DFT results

orthorhombic Zr2ScMg (space group Pmm2, no. 25), neutral vacant Zr site (VZr) (next to 2 Mg, 4 Sc and 6 Zr), 32-atom simulation cell / r2SCAN / D(E) averaged from about 0.4 eV below to about 0.4 eV above EF: 1.126 states/eV per atom